Compound	Space group	Method	Magnetic moment [μB per atom]
hexagonal LuZrTc$_4$	P6$_3$mc	r2SCAN	0.0
monoclinic Sc$_2$(CN$_2$)$_3$	C2/m	r2SCAN+rVV10	0.0
Ti3Te4	P63/m	PBEsol	0.0
K2YScO4	P2/m	r2SCAN	0.0
KGaPb2	P4/mmm	r2SCAN+rVV10	0.0
Li5MgSi2	P-4m2	PBEsol	0.0
rhombohedral Sc$_2$CuAl$_3$	R$\bar{3}$m	PBEsol	0.0
InSbSe2	R-3m	r2SCAN	0.0